Simulation summary

r2SCAN gives YAsP4 (space group P21/m, No. 11) a vib. free energy (50 K) of 47 meV/atom, a vib. free energy (100 K) of 45 meV/atom, a vib. free energy (200 K) of 32 meV/atom, a vib. free energy (298 K) of 9 meV/atom, a vib. free energy (600 K) of -99 meV/atom and a vib. free energy (1000 K) of -300 meV/atom. r2SCAN+U predicts that MgFe(CO3)2 (space group P-1) has a vib. free energy (50 K) of 108 meV/atom, a vib. free energy (100 K) of 107 meV/atom, a vib. free energy (200 K) of 101 meV/atom, a vib. free energy (298 K) of 89 meV/atom, a vib. free energy (600 K) of 23 meV/atom and a vib. free energy (1000 K) of -112 meV/atom.